monoclinic YScN₂ (P2/m), neutral antisite Y on the Sc sublattice (Y_Sc) (site 2 of 2), 24 atoms per supercell, pure elements as reference; SCAN+rVV10 (remark: doubtful: it includes the strain energy of another functional's geometry); E_form: 0.54 eV
trigonal MoVC₂ (P-3m1), (10-10) face, 7.4 Å thick film; HLE17; D(E) averaged from about 0.2 eV below to about 0.2 eV above EF: 0.760 states/eV per atom
hexagonal SrHf₃As₄ (P6₃/mmc), neutral vacancy on the As sublattice (V_As) (next to 6 Hf), 48-site supercell; DFT (r2SCAN); D(E) averaged from about 0.4 eV below to about 0.4 eV above EF: 0.317 states/eV per atom
tetragonal YFe₂GeP (I4mm); DFT (r2SCAN); bulk elastic modulus: 150 GPa